Computed values

r²SCAN gives Br on Te's site at the coherent twin boundary on (111) in ZnTe (space group F-43m) (rotation twin, q = +1) (remark: not checked against measurements) a segregation energy (on the site nearest the fault plane, negative if bound, from the side of the polar fault on which the guest's energy is lower) of -0.011 eV.